Calculated properties

harmonic transition-state theory on optB88-vdW//rev-vdW-DF2 gives the reaction Cu(hfac)(vtms)* → Cu(vtms)* + hfac* on Al-terminated θ-CuAl2(001) precovered with 13.7 H per nm² (1.83 nm² cell, hfac: hexafluoroacetylacetonate, vtms: vinyltrimethylsilane, SiC5H12) (remark: the same calculation in rev-vdW-DF2 missed its lab check on clean surfaces' barriers; the surface itself rearranges; the layer rearranges into a higher form than its reference, and a lower one may exist; may include a further rebuilding of the surface; may be too fast, as any rise to the separated fragments isn't counted) a decadic logarithm of the reactive sticking coefficient at 300 °C in the absence of blocking by the layer of 0.0. rev-vdW-DF2 gives the fragmentation of surface-bound SiH3N(CH3)2 into N(CH3)2 and SiH3 adsorbates on Si-terminated TaSi2(10-12) after preadsorption of 15.7 × 10¹⁴ F atoms/cm² (slab cell with a surface area of 1.53 nm²) (remark: this method missed its lab check on clean surfaces' barriers; the layer has a lower arrangement that the search missed; the barrier may be too high, as the path starts above the reactants' lowest state; the surface itself rearranges; counts from the reactant's rearranged layer; the top may be too high, as its layer is in a higher form than the reactant's; the search may have missed a lower arrangement of the layer; may include a further rebuilding of the surface; only an estimate, as no saddle converged; it binds differently on the clean surface) a change in apparent activation energy relative to the clean surface, both measured from the gas phase of 2.60 eV. RPBE predicts that a Si_{i} center in MoSi2 [I4/mmm, no. 139] (remark: the same calculation in r2SCAN missed its lab check on diffusion in compounds; a lower path may exist; may not be converged with the cell's size) has an Ea of diffusion along [001], formation energy included, stoichiometric material at 300 °C of 7.29 eV. r2SCAN molecular dynamics predicts that one impact of a neutral 25 eV F atom on pristine copper (111) surface (impact along the surface normal, target point offset 0.1 Å from the highest Cu, lateral distances 0.10 Å to top Cu and 1.36 Å to subsurface Cu (2.1 Å deep), substrate temperature 0 K) (remark: the pseudopotentials make the closest collision's repulsion too low; one trajectory, not a mean) has a kinetic energy of all atoms neither sputtered nor reflected at the end of the run (611 fs) of 3.13 eV, a final ΔE_pot (t = 611 fs) of 3.66 eV and an energy lost to the surrounding solid (modeled as damping) by the end of the simulation at 611 fs of 12.20 eV. harmonic transition-state theory on optB88-vdW//rev-vdW-DF2 predicts that the reaction NiCp(NO)* + H* → Ni(NO)* + CpH* on Al-terminated Ni2Al3(10-11) (remark: the same calculation in rev-vdW-DF2 missed its lab check on barriers; probably too high; only an estimate, as no saddle converged) has a log10 of the forward rate constant in site⁻¹ s⁻¹ at 200 °C and unit coverages of -8.7, a log10 of the forward rate constant in site⁻¹ s⁻¹ at 300 °C and unit coverages of -4.7 and a log10 of the forward rate constant in site⁻¹ s⁻¹ at 400 °C and unit coverages of -1.9. r2SCAN+rVV10 predicts that a free-standing (001) film of 6 cation layers cut from polar orthorhombic (Pca21) HfO2 (polar axis c, 1×2 cell, with 2 × (OH⁻ added on the positive face and H⁺ added on the negative face), doped with 1 N for O and 1 F for O per 52 Å² cell, dopants in the middle layers) (remark: not checked against measurements) has a mean doping-induced bond-vector change in cation layer 1 from the positive polar face of 0.05 Å, a mean doping-induced bond-vector change in cation layer 2 from the positive polar face of 0.08 Å, a mean doping-induced bond-vector change in cation layer 3 from the positive polar face of 0.12 Å, a mean doping-induced bond-vector change in cation layer 4 from the positive polar face of 0.05 Å, a mean doping-induced bond-vector change in cation layer 5 from the positive polar face of 0.02 Å and a mean doping-induced bond-vector change in cation layer 6 from the positive polar face of 0.01 Å. rev-vdW-DF2 gives the reaction HI* → H* + I* on Ru(0001) precovered with 1.9 (MeCp) per nm² (slab cell with a surface area of 1.59 nm²) a r(I···H) of the scissile bond in the transition structure of 1.81 Å, an imaginary frequency of the transition state (magnitude, rigid slab) of 461 cm-1, a net atomic Bader charges summed over the adsorbate in the transition state of -0.05 e and an E_ZPE(TS) − E_ZPE(IS) of -0.02 eV. a mean-field microkinetic model on optB88-vdW//rev-vdW-DF2 (worse than guessing on published processes) gives NiSi grown by thermal ALD on Ni/Si-terminated NiSi(111) with a Ni(EtCp)2 → SiH2I2 cycle (doses: 10 Pa for 2 s then 100 Pa for 10 s, with 5 s purges) (remark: this model missed its lab check; growth from the precursor alone may be false; the model has no sink for the precursor's carbon, so any that stays limits growth; some by-products' volatility is assumed; no growth of NiSi; that may be false, as this functional puts deposition too far uphill) a net Ni growth per cycle at 200 °C of 0.014 atoms/nm² and a net Si growth per cycle at 200 °C of 0.00 atoms/nm².